Computed values

At the DFT (PBE) level, CuAl₃ (space group #12) (+2.4% uniaxial strain along [100]) shows a density of electronic states g(E) within roughly 0.2 eV on either side of the Fermi level of 0.353 states/eV per atom.